Formula & Symmetry & Method & Remark & Formation energy from the elements [eV/atom] & expt. \\
\hline
GaAlP2 & P6_3mc, #186 & rev-vdW-DF2 & - & -0.3 & - \\
Mg4CdSnS6 & P2/m, #10 & optB86b-vdW & doubtful: it includes the strain energy of another functional's geometry & -1.3 & - \\
TiNi3 & I4/mmm & LDA & - & -0.5 & TiNi3 (D024, P63/mmc): formation enthalpy -140 kJ/mol, or -0.363 eV/atom \\
FeNiCu2 & P4mm & optPBE-vdW & - & 0.0 & - \\
MgV2O5 & Cmcm & r2SCAN & - & -2.8 & - \\
Al4Te3O3 & Cm, #8 & r2SCAN & - & -1.7 & - \\
AuAgPd2In & R3m, #160 & PBEsol & - & -0.1 & - \\
Nb4O5 & I4/m, #87 & PBEsol & - & -2.1 & - \\
Sr3Cd4Si2 & C2/m, #12 & PBEsol & - & -0.3 & - \\
BaGe5 & P6/mmm & LDA & doubtful: it includes the strain energy of another functional's geometry & -0.2 & - \\
B5P3As2 & C2 & LDA & doubtful: it includes the strain energy of another functional's geometry & -0.3 & - \\
CrPt2Zn & P4/mmm & HSE06 & - & -0.6 & - \\
Ni3GeS2 & P63/mmc & r²SCAN+D3(BJ) & - & -0.2 & - \\
YLuCu2Te4 & P2/m, #10 & AM05 & - & -0.8 & - \\
Co2AuCuN & P4/mmm, #123 & PBEsol & not the ground state; doubtful & 0.0 & - \\
AuC6F5 & Cmcm, #63 & rSCAN & doubtful: it includes the strain energy of another functional's geometry & -0.7 & - \\